Computed values

Crystal & Symmetry & Case & Theory & Remark & Result & expt. \\
\hline
unsupported (100) nanosheet comprising 6 cationic layers of orthorhombic Pca21-HfO$_{2}$ & - & c as the polar axis, uptake of 2 HF per surface in a 25 Å² cell & LDA on r2SCAN+rVV10 geometries & not checked against measurements & specific surface energy (mean of both faces, relative to the crystal and free HF at 0 K) -1.08 J m⁻²; energy with respect to the bulk monoclinic (P21/c) phase and isolated HF at 0 K -234.3 meV per cation; energy of the uncleaved crystal above the bulk monoclinic phase (space group P21/c) 48.6 meV per cation; ΔE per adsorbed HF with respect to the clean film (negative when adsorption is favored) -2.356 eV & - \\
unsupported (100) nanosheet comprising 8 cationic layers of orthorhombic Pca21-Hf$_{0.5}$Zr$_{0.5}$O$_{2}$ & - & both faces modified, each with 2 × (2 F replacing one O) per 26 Å² cell, Hf and Zr occupying alternate planes, polar along c & r2SCAN on r2SCAN+rVV10 geometries & not checked against measurements & specific surface energy (mean of both faces, relative to the crystal and free HF and H2O at 0 K) -1.24 J m⁻²; energy with respect to the bulk monoclinic (P21/c) phase and isolated HF and H$_{2}$O molecules at 0 K -191.7 meV per cation; energy of the uncleaved crystal above the bulk monoclinic phase (space group P21/c) 54.6 meV per cation; ΔE$_{rxn}$ per O exchanged for 2 F (clean-slab reference, HF consumed, H$_{2}$O formed, negative if favored) -2.266 eV; vacuum level on the side the polarization points toward minus that on the opposite side -0.19 eV & - \\
free-standing (100) slab of tetragonal (P42/nmc) ZrO$_{2}$ with 16 cation layers & - & clean slab, indexed to a 3.6 × 3.6 × 5.2 Å bulk cell & one-shot HSE06 on r2SCAN+rVV10 orbitals and geometries & not checked against measurements & specific surface energy (mean of both faces) 1.26 J m⁻²; E − E(bulk monoclinic P21/c) 280.6 meV per cation; energy of the uncleaved crystal above the bulk monoclinic phase (space group P21/c) 96.6 meV per cation & - \\
a free-standing (001) film of 10 cation layers cut from rutile (P42/mnm) TiO2 & - & 2×2 cell, with 4 H2O taken up on each face per 84 Å² cell & one-shot HSE06 on r2SCAN+rVV10 orbitals and geometries & the same calculation in r2SCAN+rVV10 missed its lab check & specific surface energy (mean of both faces, relative to the crystal and free H2O at 0 K) 0.33 J m⁻²; ΔE per adsorbed H$_{2}$O with respect to the clean film (negative when adsorption is favored) -1.297 eV & - \\
unsupported MgO(110) film (NaCl structure, Fm-3m, 10 cation layers) & - & 2×2 slab model with a 50 Å² cross section, 2 NH$_{3}$ added to each of its two faces & PBEsol on r2SCAN+rVV10 geometries & not checked against measurements & specific surface energy (mean of both faces, relative to the crystal and free NH3 at 0 K) 1.23 J m⁻²; energy relative to the bulk rock salt (Fm-3m) phase and free NH3 at 0 K 190.4 meV per cation; ΔE per adsorbed NH$_{3}$ with respect to the clean film (negative when adsorption is favored) -1.755 eV & - \\
IrSi & #62 & (2 0 1)-oriented surface, outer planes as cut: Ir/IrSi/IrSi/Ir at depths of 0.0/0.2/1.2/1.5 Å, axes: 5.6 × 3.3 × 6.3 Å & RPBE//rev-vdW-DF2 & not checked against measurements & specific surface energy (at mid-range chemical potentials) 2.40 J m⁻² & - \\
unsupported (001) thin film of β-phase (C2/m) Ga$_{2}$O$_{3}$ with a thickness of 3 cation layers & - & clean slab, indexed to a 12.2 × 3.0 × 5.8 Å bulk cell & one-shot HSE06 on r2SCAN+rVV10 orbitals and geometries & not checked against measurements; it may have no barrier to the lower form; only metastable & specific surface energy (mean of both faces) 1.53 J m⁻²; energy relative to the bulk β (C2/m) phase 593.3 meV per cation & - \\
AlIr & #221 & (2 1 1)-oriented surface & r2SCAN+rVV10//rev-vdW-DF2 & not checked against measurements & specific surface energy 2.72 J m⁻² & - \\
Co & #194 & (11$\bar{2}$6)-oriented surface, stepped surface with (0001) terraces, unreconstructed & DFT-PBEsol & not checked against measurements & specific surface energy 3.05 J m⁻² & Co (Fm-3m): mean surface energy 2.282 J/m² (high temperature, near melting point) \\
HfSi & #62 & (0 0 1)-oriented surface, outer planes as cut: Si/Hf/Hf/Si at depths of 0.0/0.1/1.4/1.5 Å, axes: 6.9 × 3.8 × 5.2 Å & rev-vdW-DF2 & not checked against measurements & specific surface energy 2.54 J m⁻² & - \\
a free-standing (100) film of 8 cation layers cut from rock salt (Fm-3m) AlN & - & bare & r2SCAN on r2SCAN+rVV10 geometries & not checked against measurements & specific surface energy (mean of both faces) 1.54 J m⁻²; total energy minus that of bulk wurtzite (B4, P63mc) 526.1 meV per cation; energy of the crystal that it was cut from relative to the bulk wurtzite (P63mc) phase 331.0 meV per cation; magnitude of the vacuum-level offset between the two faces 0.00 eV & - \\
Si$_{2}$V & #180 & (10$\bar{1}$3)-oriented surface, outer planes as cut: Si/Si2/V/Si2 at depths of 0.0/0.3/0.6/0.9 Å & optB88-vdW//rev-vdW-DF2 & not checked against measurements & specific surface energy (at mid-range chemical potentials) 2.13 J m⁻² & - \\